Simulation summary

Q: What does HSE06 give for B<sub>Ga</sub>–V<sub>Ga</sub> in GaN (charge -1, spin 1, about C1 symmetry, nucleus: Ga with 4 N at 1.92 to 1.99 Å, 3.62 Å from the atom with the most spin)?
A: The quadrupole coupling eQVzz/h of ⁶⁹Ga is 16.6 MHz, the field-gradient asymmetry η is 0.74, the net spin on the atom (in its Voronoi cell) is -0.006 electrons, the net s spin on the atom (in its PAW sphere) is -0.006 electrons, the net p spin on the atom (in its PAW sphere) is -0.011 electrons and the net d spin on the atom (in its PAW sphere) is 0.009 electrons.